crystal	system	method	remark	result
aqueous reaction Sc(OH)$_2$(H$_2$O)-OSi(OH)$_3$ + F⁻ (Sc–O cleavage, Sc silicate cluster model)	3 added explicit waters, c(etchant) = 1 mol/L, via initial addition of the new group to the metal	ωB97M-V/SMD//B3LYP-D4	this method missed its lab check; includes the metal's uptake of water; the metal may hold too few waters; forms with a further bridge, which can be much lower, were left out	reactant-complex free energy at 25 °C, referenced to the free reactants -44.1 kJ/mol; ΔG$_{TS1}$ relative to the sum of the isolated reactants (Sc–F bond making, T = 25 °C) -14.0 kJ/mol; Gibbs free energy of the first intermediate (bond intact, new non-water ligand on the metal) relative to the separated reactants at 25 °C -64.0 kJ/mol; G$_{rel}$ of the 2nd TS (2 H transfers, T = 25 °C, zero at isolated reactants) -30.3 kJ/mol; Gibbs free energy of the second intermediate (bond intact, new non-water ligand on the metal) relative to the separated reactants at 25 °C -34.3 kJ/mol; Gibbs energy ΔG of the Sc–O bond-breaking transition state TS3 at 25 °C referenced to infinitely separated reactants -17.3 kJ/mol
HF$_2$⁻ attack on a Ge(OGeH$_3$)(OH)$_2$-OGeH$_3$ cluster representing GeO$_2$ with Ge–O bond rupture in aqueous medium	3 added explicit waters, c(etchant) = 1 mol/L, along the associative path	LC-ωPBE-D3(BJ)/SMD//B3LYP-D4	this method missed its lab check	reactant-complex free energy at 25 °C, referenced to the free reactants 22.5 kJ/mol; ΔG$_{TS1}$ relative to the sum of the isolated reactants (Ge–F bond making, T = 25 °C) 39.4 kJ/mol; Gibbs free energy of the first intermediate (adduct) relative to the separated reactants at 25 °C 17.8 kJ/mol; TS2 free energy referenced to the free reactants (H-transfer step, T = 25 °C) 33.6 kJ/mol; Gibbs free energy of the second intermediate (adduct) relative to the separated reactants at 25 °C 22.0 kJ/mol; Gibbs energy ΔG of the Ge–O bond-breaking transition state TS3 at 25 °C referenced to infinitely separated reactants 37.9 kJ/mol
the aqueous cleavage of the Al-O bond of Al(OH)F(H2O)-OAl(OH)2(H2O) (a cluster model of Al2O3) by H3PO4	3 further explicit waters, etchant at 1 mol/L, a path on which the metal first binds the new group	PBE0-D3(BJ)/SMD//B3LYP-D4	this method missed its lab check; includes the metal's uptake of water; the metal may hold too few waters; forms with a further bridge, which can be much lower, were left out	reactant-complex free energy at 25 °C, referenced to the free reactants -55.0 kJ/mol; ΔG$_{TS1}$ relative to the sum of the isolated reactants (Al–O bond making, T = 25 °C) -13.7 kJ/mol; Gibbs free energy of the intermediate (bond intact, new non-water ligand on the metal) relative to the separated reactants at 25 °C -78.8 kJ/mol; G(TS2) − G(separated reactants) for the Al–O bond-breaking step at 25 °C -23.9 kJ/mol; Gibbs energy ΔG of the post-reactive complex relative to the reactants at infinite separation (25 °C) -67.4 kJ/mol
reaction of SiH$_3$-SiH$_3$ with H2O in water breaking the Si-Si bond (Si cluster model)	+6 explicit H2O, pure H2O, associative	r2SCAN-D4/SMD//B3LYP-D4	this method missed its lab check	reactant-complex free energy at 25 °C, referenced to the free reactants 25.0 kJ/mol; ΔG(separated reactants → TS1) for Si-O formation with 2 H transfers at 25 °C 95.8 kJ/mol; Gibbs free energy of the first intermediate (adduct) relative to the separated reactants at 25 °C 92.2 kJ/mol; G(TS2) − G(separated reactants) for the Si–Si bond-breaking step at 25 °C 113.6 kJ/mol; ΔG(separated reactants → Int2) at 25 °C, with the bond cleaved and a new substituent on the central atom 92.7 kJ/mol; G(TS3, H transfer) − G(isolated reactants) at 25 °C 88.1 kJ/mol
H$_2$O$_2$/F⁻ oxidation of the Si-Si bond in the silicon cluster model Si(SiH$_3$)$_3$-SiH$_3$, in water	3 extra waters included explicitly, relative to the preassociated etchant at 1 M, multistep oxidation path	LC-ωPBE-D3(BJ)/SMD//B3LYP-D4	this method missed its lab check	reactant-complex free energy at 25 °C, referenced to the free reactants 21.0 kJ/mol; relative Gibbs free energy of the intermediate at 25 °C (bond broken and not replaced, separated reactants = 0) 53.9 kJ/mol; Gibbs energy of the second transition state relative to the separated reactants (2 Si-O bonds form, O-O breaks and H transfer, 25 °C) 126.0 kJ/mol; Gibbs energy ΔG of the post-reactive complex relative to the reactants at infinite separation (25 °C) -443.2 kJ/mol
acidic Si–O hydrolysis (cluster: SiF$_3$-OSi(OH)$_3$, model for: SiO$_2$, etchant: aq. H$_3$O⁺)	no further explicit solvent waters, etchant at 1 M, associative pathway	ωB97M-V/C-PCM//B3LYP-D4	this method missed its lab check; with so few waters the separated reactants lie too high, so the etchant seems too reactive	reactant-complex free energy at 25 °C, referenced to the free reactants 2.1 kJ/mol; Gibbs free energy difference ΔG at 25 °C of transition state 1 (Si-O formation accompanied by H transfer) with respect to the sum of the isolated reactants 89.9 kJ/mol; free energy of the adduct intermediate relative to the isolated reactants at 25 °C 55.5 kJ/mol; Gibbs energy of the Si–O cleavage/H-transfer transition state TS2 at 25 °C relative to the reactants at infinite separation 62.4 kJ/mol; Gibbs energy ΔG of the post-reactive complex relative to the reactants at infinite separation (25 °C) 37.8 kJ/mol
the aqueous cleavage of the Si-O bond of SiF3-OSiH3 (a cluster model of SiO2) by OH⁻	4 further explicit waters, etchant at 1 mol/L, associative path	LC-ωPBE-D3(BJ)/SMD//B3LYP-D4	this method missed its lab check	reactant-complex free energy at 25 °C, referenced to the free reactants 35.1 kJ/mol; Gibbs free energy of the first intermediate (adduct) relative to the separated reactants at 25 °C -79.0 kJ/mol; G(TS2) − ΣG(isolated reactants) for the Si–O bond-forming step at 25 °C -44.2 kJ/mol; Gibbs free energy of the second intermediate (adduct) relative to the separated reactants at 25 °C -49.3 kJ/mol; Gibbs free energy change for forming the third intermediate (adduct) from the isolated reactants at 25 °C -16.7 kJ/mol; free energy ΔG of the fourth reaction intermediate referenced to infinitely separated reactants (adduct, 25 °C) -31.1 kJ/mol
aqueous cleavage of the Zn-O bond of Zn(OH)(H2O)2-OZn(OH)(H2O)2 (a cluster model of an oxide of In, Ga, Zn or Sn, such as IGZO or ITO) by HO2⁻ (keeping its O-O bond)	3 added explicit waters, c(etchant) = 1 mol/L, via initial addition of the new group to the metal	LC-ωPBE-D3(BJ)/SMD//B3LYP-D4	this method missed its lab check; includes the metal's uptake of water; the metal may hold too few waters; forms with a further bridge, which can be much lower, were left out	reactant-complex free energy at 25 °C, referenced to the free reactants -31.2 kJ/mol
aqueous-phase scission of the indium–arsenic bond in In(OH)$_2$(H$_2$O)-AsH$_2$ (a molecular model for InAs) by HF	no additional explicit waters, 1 M etchant, path with the incoming group binding the metal first	DLPNO-CCSD(T)/CBS//B3LYP-D4 plus ωB97M-V/SMD solvation	this method missed its lab check; includes the metal's uptake of water; the metal may hold too few waters	reactant-complex free energy at 25 °C, referenced to the free reactants -17.2 kJ/mol; ΔG$_{TS1}$ relative to infinitely separated reactants (transfer of 2 H), 25 °C 79.9 kJ/mol; G(INT1) − G(separated reactants), intact bond, metal with no new group other than water, 25 °C 35.1 kJ/mol; G(TS2) − G(separated reactants) for the In–F bond-forming and H-transfer step at 25 °C 63.6 kJ/mol; Gibbs free energy of the second intermediate (bond intact, new non-water ligand on the metal) relative to the separated reactants at 25 °C 17.2 kJ/mol; Gibbs energy ΔG of the post-reactive complex relative to the reactants at infinite separation (25 °C) 25.9 kJ/mol
HF$_2$⁻-induced Ge-H bond rupture in the GeH$_2$(GeH$_3$)-H germanium cluster, with NH$_4$⁺, in water	reactants plus 3 explicit H2O, preformed etchant complex conc. 1 M, direct non-adduct route	LC-ωPBE-D3(BJ)/SMD//B3LYP-D4	this method missed its lab check	reactant-complex free energy at 25 °C, referenced to the free reactants 20.5 kJ/mol; Gibbs energy of the activated complex minus that of the isolated reactants at 25 °C (Ge–F formation and Ge–H rupture with transfer of hydrogen) 131.0 kJ/mol; Gibbs energy ΔG of the post-reactive complex relative to the reactants at infinite separation (25 °C) 22.2 kJ/mol
acid hydrolysis of the Si-H bond of SiH$_2$(GeH$_3$)-H (a cluster model of SiGe) with H$_3$O⁺ in aqueous solution	extra explicit H2O: 3, etchant: 1 mol/L, pathway: direct, no adduct	ωB97M-V/SMD//B3LYP-D4	this method missed its lab check; probably too high, as the hydronium must stay beside the bond	reactant-complex free energy at 25 °C, referenced to the free reactants 32.9 kJ/mol; relative Gibbs free energy of the TS for Si–O formation, Si–H cleavage and 3 H transfers at 25 °C (separated reactants = 0) 132.7 kJ/mol; Gibbs energy ΔG of the post-reactive complex relative to the reactants at infinite separation (25 °C) -11.4 kJ/mol
breaking of the Si-C bond in a cluster model of SiC or SiCO, SiF$_3$-CH$_2$Si(OH)$_3$, by H2O in the aqueous phase	+3 explicit H2O, pure H2O, associative	ωB97M-V/C-PCM//B3LYP-D4	this method missed its lab check	reactant-complex free energy at 25 °C, referenced to the free reactants 11.3 kJ/mol; free energy of the adduct intermediate relative to the isolated reactants at 25 °C 25.6 kJ/mol; ΔG‡ of TS2 for Si–C cleavage with 2 H transfers at 25 °C, measured from the separated reactants 164.4 kJ/mol; Gibbs energy ΔG of the post-reactive complex relative to the reactants at infinite separation (25 °C) -70.9 kJ/mol
oxidation of GeH$_2$F–SiH$_3$ (SiGe model cluster) at the Ge–Si bond by CH3COOOH(aq)	3 additional explicit water molecules, 1 M etchant, stepwise oxidation	LC-ωPBE-D3(BJ)/SMD//B3LYP-D4	this method missed its lab check	reactant-complex free energy at 25 °C, referenced to the free reactants 22.0 kJ/mol; ΔG$_{TS1}$ relative to the sum of the isolated reactants (Si–O bond making, T = 25 °C) 91.6 kJ/mol; Gibbs free energy of the intermediate (bond intact) relative to the separated reactants at 25 °C 82.8 kJ/mol; Gibbs energy of the second transition state relative to the separated reactants (Ge-O forms, Ge-Si breaks, O-O breaks and H transfer, 25 °C) 112.2 kJ/mol; Gibbs energy ΔG of the post-reactive complex relative to the reactants at infinite separation (25 °C) -423.1 kJ/mol
B(OH)$_2$-OSi(OH)$_3$ + F⁻ reaction in water (B-O cleavage, borosilicate glass cluster model)	microsolvated with 1 extra H2O, 1 mol·L⁻¹ etchant, associative (via adduct)	LC-ωPBE-D3(BJ)/SMD//B3LYP-D4	this method missed its lab check; with so few waters the separated reactants lie too high, so the etchant seems too reactive	reactant-complex free energy at 25 °C, referenced to the free reactants -26.4 kJ/mol; ΔG$_{TS1}$ relative to the sum of the isolated reactants (B–F bond making, T = 25 °C) 10.2 kJ/mol; free energy of the adduct intermediate relative to the isolated reactants at 25 °C -30.2 kJ/mol; G(TS2) − G(separated reactants) for the B–O bond-breaking step at 25 °C 54.1 kJ/mol; Gibbs energy ΔG of the post-reactive complex relative to the reactants at infinite separation (25 °C) -25.3 kJ/mol
neutral Sn–O bond hydrolysis in SnF$_3$–OSn(OH)$_3$ (SnO$_2$ cluster model) in water	hydrolysis pathway, in pure water, 3 extra water molecules treated explicitly	ωB97M-V/C-PCM//B3LYP-D4	this method missed its lab check; includes the metal's uptake of water; the metal may hold too few waters; forms with a further bridge, which can be much lower, were left out	reactant-complex free energy at 25 °C, referenced to the free reactants -186.7 kJ/mol; free energy barrier to Sn–O bond breaking measured from the isolated reactants at 25 °C -116.3 kJ/mol; Gibbs energy ΔG of the post-reactive complex relative to the reactants at infinite separation (25 °C) -147.2 kJ/mol
aqueous-phase scission of the gallium–oxygen bond in Ga(OH)$_2$(H$_2$O)-OGa(OH)$_2$(H$_2$O) (a molecular model for Ga$_2$O$_3$) by HBr	3 additional explicit water molecules, 1 M preassociated etchant, incoming ligand binds to the metal first	LC-ωPBE-D3(BJ)/SMD//B3LYP-D4	this method missed its lab check; includes the metal's uptake of water; the metal may hold too few waters; forms with a further bridge, which can be much lower, were left out	reactant-complex free energy at 25 °C, referenced to the free reactants -30.0 kJ/mol; Gibbs free energy difference ΔG at 25 °C of transition state 1 (Ga-Br formation accompanied by H transfer) with respect to the sum of the isolated reactants -15.2 kJ/mol
oxidation of the Ge–Si bond in GeH(SiH$_3$)$_2$-SiH$_3$ (a cluster model of SiGe) by aqueous H$_2$O$_2$ in the presence of HF	3 extra waters included explicitly, relative to the preassociated etchant at 1 M, multistep oxidation path	ωB97M-V/C-PCM//B3LYP-D4	this method missed its lab check	reactant-complex free energy at 25 °C, referenced to the free reactants 35.0 kJ/mol; Gibbs free energy of the intermediate (bond intact) relative to the separated reactants at 25 °C 120.3 kJ/mol; Gibbs energy of the second transition state relative to the separated reactants (Ge-O forms, Ge-Si breaks, O-O breaks and 2 H transfers, 25 °C) 135.8 kJ/mol; Gibbs energy ΔG of the post-reactive complex relative to the reactants at infinite separation (25 °C) -390.6 kJ/mol
F⁻-mediated splitting of Al(OH)F(H$_2$O)-NHAl(OH)$_2$(H$_2$O) (AlN model cluster) at its Al–N bond under aqueous conditions	3 added explicit waters, c(etchant) = 1 mol/L, via initial addition of the new group to the metal	ωB97M-V/C-PCM//B3LYP-D4	this method missed its lab check; includes the metal's uptake of water; the metal may hold too few waters; forms with a further bridge, which can be much lower, were left out	reactant-complex free energy at 25 °C, referenced to the free reactants -17.0 kJ/mol; Gibbs free energy difference ΔG at 25 °C of transition state 1 (Al-F formation accompanied by H transfer) with respect to the sum of the isolated reactants -2.6 kJ/mol; Gibbs free energy of the intermediate (bond intact, new non-water ligand on the metal) relative to the separated reactants at 25 °C -42.5 kJ/mol; G(TS2) − G(separated reactants) for the Al–N bond-breaking step at 25 °C -6.5 kJ/mol; Gibbs energy ΔG of the post-reactive complex relative to the reactants at infinite separation (25 °C) -86.0 kJ/mol
aqueous cleavage of the Hf-O bond of Hf(OH)3-OZr(OH)3 (a cluster model of doped or mixed HfO2) by F⁻	3 added explicit waters, c(etchant) = 1 mol/L, via initial addition of the new group to the metal	PBE0-D3(BJ)/SMD//B3LYP-D4	this method missed its lab check; includes the metal's uptake of water; the metal may hold too few waters; forms with a further bridge, which can be much lower, were left out	reactant-complex free energy at 25 °C, referenced to the free reactants -38.0 kJ/mol; ΔG$_{TS1}$ relative to the sum of the isolated reactants (Hf–F bond making, T = 25 °C) -13.5 kJ/mol; Gibbs free energy of the intermediate (bond intact, new non-water ligand on the metal) relative to the separated reactants at 25 °C -89.5 kJ/mol; G(TS2) − G(separated reactants) for the Hf–O bond-breaking step at 25 °C -39.3 kJ/mol
aqueous cleavage of the Si-C bond of Si(OH)$_3$-CH$_2$F (a cluster model of a low-k film, as made or after a plasma) by water	+3 explicit H2O, pure H2O, associative	DLPNO-CCSD(T)/CBS//B3LYP-D4 plus ωB97M-V/SMD solvation	this method missed its lab check	reactant-complex free energy at 25 °C, referenced to the free reactants 12.2 kJ/mol; free energy of the adduct intermediate relative to the isolated reactants at 25 °C 92.8 kJ/mol; ΔG‡ of TS2 for Si–C cleavage with 2 H transfers at 25 °C, measured from the separated reactants 189.0 kJ/mol; Gibbs energy ΔG of the post-reactive complex relative to the reactants at infinite separation (25 °C) -98.3 kJ/mol
the aqueous cleavage of the Si-N bond of Si(NHSiH3)2(NH2)-NH2 (a cluster model of silicon nitride) by HO2⁻ (keeping its O-O bond)	3 further explicit waters, etchant at 1 mol/L, associative path	ωB97M-V/C-PCM//B3LYP-D4	this method missed its lab check	reactant-complex free energy at 25 °C, referenced to the free reactants 29.0 kJ/mol; ΔG$_{TS1}$ relative to the sum of the isolated reactants (Si–O bond making, T = 25 °C) 42.3 kJ/mol; Gibbs free energy of the first intermediate (adduct) relative to the separated reactants at 25 °C 23.6 kJ/mol; TS2 free energy referenced to the free reactants (H-transfer step, T = 25 °C) 38.7 kJ/mol; Gibbs free energy of the second intermediate (adduct) relative to the separated reactants at 25 °C 18.9 kJ/mol; Gibbs free energy change for forming the third intermediate (adduct) from the isolated reactants at 25 °C 23.1 kJ/mol
the aqueous cleavage of the Si-H bond of Si(SiH3)3-H (a cluster model of silicon) by HF2⁻	4 further explicit waters, etchant at 1 mol/L, associative path	ωB97M-V/C-PCM//B3LYP-D4	this method missed its lab check	reactant-complex free energy at 25 °C, referenced to the free reactants 34.1 kJ/mol; ΔG(separated reactants → TS1) for Si-F formation with 2 H transfers at 25 °C 71.0 kJ/mol; free energy of the adduct intermediate relative to the isolated reactants at 25 °C 64.9 kJ/mol; ΔG(separated reactants → TS2) for Si–H bond cleavage with transfer of H at 25 °C 99.7 kJ/mol; Gibbs energy ΔG of the post-reactive complex relative to the reactants at infinite separation (25 °C) -28.1 kJ/mol
the aqueous cleavage of the Mo-O bond of MoO2(OH)-OMoO2OH (a cluster model of MoO3) by HCl	3 further explicit waters, etchant at 1 mol/L, its parts already together, a path on which the metal first binds the new group	PBE0-D3(BJ)/SMD//B3LYP-D4	this method missed its lab check; includes the metal's uptake of water; the metal may hold too few waters; forms with a further bridge, which can be much lower, were left out	reactant-complex free energy at 25 °C, referenced to the free reactants 1.8 kJ/mol; ΔG$_{TS1}$ relative to the sum of the isolated reactants (Mo–Cl bond making, T = 25 °C) 23.9 kJ/mol; Gibbs free energy of the intermediate (bond intact, new non-water ligand on the metal) relative to the separated reactants at 25 °C -9.5 kJ/mol; Gibbs energy of the Mo–O cleavage/H-transfer transition state TS2 at 25 °C relative to the reactants at infinite separation 35.0 kJ/mol; Gibbs energy ΔG of the post-reactive complex relative to the reactants at infinite separation (25 °C) 15.2 kJ/mol
Si-N cleavage reaction in the SiN_x wet etch by aqueous H$_3$PO$_4$ (model cluster SiF$_3$-N(SiH$_3$)$_2$)	microsolvated with 1 extra H2O, 1 mol·L⁻¹ etchant, associative (via adduct)	PBE0-D3(BJ)/SMD//B3LYP-D4	this method missed its lab check	reactant-complex free energy at 25 °C, referenced to the free reactants 29.9 kJ/mol; ΔG$_{TS1}$ relative to the sum of the isolated reactants (Si–O bond making, T = 25 °C) 33.4 kJ/mol; Gibbs free energy of the first intermediate (adduct) relative to the separated reactants at 25 °C 16.8 kJ/mol; TS2 free energy referenced to the free reactants (H-transfer step, T = 25 °C) 38.7 kJ/mol; Gibbs free energy of the second intermediate (adduct) relative to the separated reactants at 25 °C 13.5 kJ/mol; Gibbs energy ΔG of the Si–N bond-breaking transition state TS3 at 25 °C referenced to infinitely separated reactants 27.5 kJ/mol